Relaxed structures from a DFT study of a 6-layer stack of MoS2 in AbA BcB CaC AbA BcB AbA stacking; sites lettered from the bottom, anions in capitals

They can include metastable forms, forms that only their symmetry keeps from distorting, and reference structures, such as a clean host or a free molecule. Many lattices were held, and may come from another functional.

A free-standing sheet (6 Mo and 12 S atoms), relaxed in r2SCAN+rVV10:
18
Lattice="2.7463 -1.5856 0 2.7463 1.5856 0 0 0 49" pbc="T T F"
S 0 0 7.406
Mo 1.831 0 8.964
S 0 0 10.523
S 1.831 0 13.627
Mo 3.662 0 15.184
S 1.831 0 16.743
S 3.662 0 19.837
Mo 0 0 21.395
S 3.662 0 22.954
S 0 0 26.046
Mo 1.831 0 27.604
S 0 0 29.163
S 1.831 0 32.257
Mo 3.662 0 33.815
S 1.831 0 35.374
S 0 0 38.478
Mo 1.831 0 40.037
S 0 0 41.595

A free-standing sheet (6 Mo and 12 S atoms), relaxed in rev-vdW-DF2:
18
Lattice="2.7394 -1.5816 0 2.7394 1.5816 0 0 0 49" pbc="T T F"
S 0 0 7.531
Mo 1.826 0 9.102
S 0 0 10.674
S 1.826 0 13.69
Mo 3.653 0 15.261
S 1.826 0 16.834
S 3.653 0 19.849
Mo 0 0 21.42
S 3.653 0 22.993
S 0 0 26.008
Mo 1.826 0 27.579
S 0 0 29.151
S 1.826 0 32.167
Mo 3.653 0 33.739
S 1.826 0 35.31
S 0 0 38.327
Mo 1.826 0 39.899
S 0 0 41.47

A free-standing sheet (6 Mo and 12 S atoms), relaxed in optB86b-vdW:
18
Lattice="2.7376 -1.5805 0 2.7376 1.5805 0 0 0 49" pbc="T T F"
S 0 0 7.477
Mo 1.825 0 9.048
S 0 0 10.621
S 1.825 0 13.658
Mo 3.65 0 15.23
S 1.825 0 16.803
S 3.65 0 19.838
Mo 0 0 21.409
S 3.65 0 22.983
S 0 0 26.018
Mo 1.825 0 27.589
S 0 0 29.162
S 1.825 0 32.198
Mo 3.65 0 33.77
S 1.825 0 35.342
S 0 0 38.379
Mo 1.825 0 39.952
S 0 0 41.523

A free-standing sheet (6 Mo and 12 S atoms), relaxed in LDA:
18
Lattice="2.7023 -1.5602 0 2.7023 1.5602 0 0 0 49" pbc="T T F"
S 0 0 7.922
Mo 1.802 0 9.478
S 0 0 11.037
S 1.802 0 13.926
Mo 3.603 0 15.483
S 1.802 0 17.042
S 3.603 0 19.936
Mo 0 0 21.493
S 3.603 0 23.053
S 0 0 25.947
Mo 1.802 0 27.505
S 0 0 29.064
S 1.802 0 31.958
Mo 3.603 0 33.516
S 1.802 0 35.074
S 0 0 37.964
Mo 1.802 0 39.523
S 0 0 41.079
